DFT results

At the PBEsol level, Sr2GaSbO6 (Fm-3m) (+2% biaxial strain in the (110) plane, other dimensions held) shows an E(ε) − E(0) of 10.39 meV per atom and a direction-averaged in-plane stress σ_ip (positive for tension) of 7.006 GPa. According to PET-MAD-S 1.6 (machine-learned potential), CuPt-ordered In0.5Al0.5P (R3m, no. 160) (-3.6% (0001) biaxial strain) has an E(ε) − E(0) of 30.30 meV per atom and a direction-averaged in-plane stress σ_ip (positive for tension) of -6.171 GPa. According to PBE, BaPbSn2O6 (P4/mmm) (+0.5% uniaxial strain along [001]) has an E(ε) − E(0) of 0.207 meV per atom and a σ_uniaxial (tensile > 0) of 1.059 GPa. According to MACE-MPA-0 (machine-learned potential), Fe2Li2PAs (P4mm, no. 99) (+2% (110) biaxial strain) has an E(ε) − E(0) of 4.819 meV per atom and a direction-averaged in-plane stress σ_ip (positive for tension) of 2.559 GPa. At the PBE level, AlGaAsSb (P3m1, no. 156) (uniaxially strained by +1.6% along [0001], zero transverse strain) shows an E(ε) − E(0) of 2.381 meV per atom and a σ_uniaxial (tensile > 0) of 1.833 GPa. At the PET-OMat-S (machine-learned potential) level, MnNaF4 (P21/c, no. 14) (+2% (001) biaxial strain) shows an E(ε) − E(0) of 2.481 meV per atom and a direction-averaged in-plane stress σ_ip (positive for tension) of 1.418 GPa. At the r2SCAN level, ordered Mg0.25Zn0.75O (P3m1, no. 156) ((0001) in-plane biaxial strain of +2%, no out-of-plane cell relaxation) (remark: doubtful) shows an E(ε) − E(0) of 9.412 meV per atom. At the PET-OMAD-S (machine-learned potential) level, ordered Zr0.5Ti0.5O2 (Cmmm, no. 65) ((001) in-plane biaxial strain of +1%, no out-of-plane cell relaxation) shows an E(ε) − E(0) of 3.033 meV per atom and a direction-averaged in-plane stress σ_ip (positive for tension) of 4.146 GPa. According to LDA, ordered MoS1.5Se0.5 (P3m1, no. 156) (under uniaxial strain of -0.5% in the [11-20] direction) has an E(ε) − E(0) of 0.306 meV per atom and a σ_uniaxial (tensile > 0) of -1.125 GPa. According to PBE, ferroelectric NaNO2 (under uniaxial strain of +1% in the [010] direction) has an E(ε) − E(0) of 0.140 meV per atom and a σ_uniaxial (tensile > 0) of 0.505 GPa. According to PET-MAD-S 1.6 (machine-learned potential), ordered Ta0.125Nb0.875N (Fmm2, no. 42) (under uniaxial strain of -1% in the [001] direction) has an E(ε) − E(0) of 1.443 meV per atom and a σ_uniaxial (tensile > 0) of -4.401 GPa. At the MACE-MPA-0 (machine-learned potential) level, beta-AlLi (Fd-3m, no. 227) (-2% (111) biaxial strain) shows an E(ε) − E(0) of 5.523 meV per atom and a direction-averaged in-plane stress σ_ip (positive for tension) of -2.887 GPa. According to PET-OMat-S (machine-learned potential), ZrHf2Cr3N6 (Amm2, no. 38) (strained +3% in shear between [010] and [100]) has an E(ε) − E(0) of 3.296 meV per atom and a shear stress τ of 3.360 GPa. At the MACE-MPA-0 (machine-learned potential) level, Y6InGaN8 (C2/m) (-1.6% uniaxial strain along [010]) shows an E(ε) − E(0) of 2.224 meV per atom and a σ_uniaxial (tensile > 0) of -3.291 GPa. At the PBE level, SnO2 (I4/m, no. 87) (under uniaxial strain of +0.8% in the [001] direction) shows an E(ε) − E(0) of 0.647 meV per atom and a σ_uniaxial (tensile > 0) of 1.761 GPa. At the vdW-DF-cx level, InN (uniaxially strained by +3% along [0001], zero transverse strain) shows an E(ε) − E(0) of 8.900 meV per atom and a σ_uniaxial (tensile > 0) of 5.850 GPa. At the MACE-MPA-0 (machine-learned potential) level, Hf2CoNi3Si4 (C222) (-3% uniaxial strain along [100]) shows an E(ε) − E(0) of 8.778 meV per atom and a σ_uniaxial (tensile > 0) of -7.171 GPa. At the PBE level, an ultrathin sheet of ordered W0.5Mo0.5Te2 (uniaxial ε = +1% along the shortest lattice translation) (remark: doubtful: it includes the strain energy of another functional's geometry) shows an E(ε) − E(0) of -2.270 meV per atom. At the LDA level, WZn4O7 (F-43m, no. 216) (-1% (111) biaxial strain) (remark: doubtful) shows an E(ε) − E(0) of 1.978 meV per atom. At the GFN1-xTB (tight binding) level, ZrSi5N8 (I-4) (-0.8% uniaxial strain along [100]) shows an E(ε) − E(0) of 0.217 meV per atom and a σ_uniaxial (tensile > 0) of -0.762 GPa. According to LDA, stannite GaZn2CuS4 (under uniaxial strain of +1.5% in the [001] direction) has an E(ε) − E(0) of 0.876 meV per atom and a σ_uniaxial (tensile > 0) of 1.039 GPa. At the PBE+D3 level, an ultrathin sheet of Bi2Te2Se (biaxially strained in plane by +2.4%) shows an E(ε) − E(0) of 9.044 meV per atom and a mean normal membrane stress (tension positive) of 1.782 N/m. According to PET-OMAD-S (machine-learned potential), ScY3O6 (R3, no. 146) ((10-10) in-plane biaxial strain of +1%, no out-of-plane cell relaxation) has an E(ε) − E(0) of 2.788 meV per atom and a direction-averaged in-plane stress σ_ip (positive for tension) of 3.240 GPa. At the PET-OMat-S (machine-learned potential) level, TaBiPb2O6 (Amm2, no. 38) (-1.5% (100) biaxial strain) shows an E(ε) − E(0) of 1.615 meV per atom and a direction-averaged in-plane stress σ_ip (positive for tension) of -0.987 GPa.